Simulation summary

Task: estimate the SOGGA result for Co₄WV₃Ge₄ (Pm) (remark: doubtful: it includes the strain energy of another functional's geometry).
Answer: VCoGe–WCoGe mixing energy (Pnma endmembers as reference) -5.573 meV atom⁻¹